Mg2SeTe (R-3m) by DFT-HSE06 => theoretical E_gap 1.14 eV
CdIn2PbCl6 (R3) by DFT-r2SCAN => lowest zone-center optical phonon frequency (negative if imaginary) 27.91 cm^-1, one-third of the trace of the high-frequency dielectric tensor 3.945, mean long-wavelength refractive index 1.986, signed birefringence (nε − nω) -0.035
In4BiSb2Se (I-42m), biaxially strained by +2% in the (100) plane by DFT-PBEsol (remark: without LO-TO splitting) => highest-frequency Γ mode without LO–TO splitting 164 cm^-1
Cs2Ac2SeS3 (Pm), +1.6% uniaxial strain parallel to [100] by DFT-PBEsol => lowest zone-center optical phonon frequency (negative if imaginary) 40.30 cm^-1, one-third of the trace of the high-frequency dielectric tensor 4.745, mean long-wavelength refractive index 2.178
SrThF6 (Fm-3m) by DFT-PBEsol => Hill shear modulus 16.66 GPa, Young's modulus E in the Hill approximation 44.66 GPa, c11 123.8 GPa, c12 8.04 GPa, c44 4.66 GPa
MgCd2HgS4 (Pm), +2.4% uniaxial strain parallel to [001] by DFT-PBEsol (remark: doubtful) => total (electronic + ionic) dielectric constant 10.6
Zn7S4TeSe2 (Cm) by DFT-HSE06 => lowest zone-center optical phonon frequency (negative if imaginary) 42.62 cm^-1
Ag2Au2SnSb (P4mm) by DFT (LDA) => atomic volume 19.4 Å3/atom
Ca2AgCd (Fm-3m) by DFT-HSE06 => theoretical E_gap 0.00 eV
NaLaVO4 (P4/nmm) by optB88-vdW (remark: not the ground state) => net spin moment 0.13 μB/atom
HfZrN2O (I4mm), at 6 GPa by MS0 => atomic volume 16.8 Å3/atom
ScAl2Si (I4/mmm) by DFT-PBEsol => incompressibility 97 GPa